Calculated properties

At the MS2 level, an isolated sheet of WSSe (both in-plane lattice constants changed by -1.5%) shows an energy relative to the unstrained cell of 7.623 meV/atom and a mean in-plane stress, positive in tension of -2.729 N/m.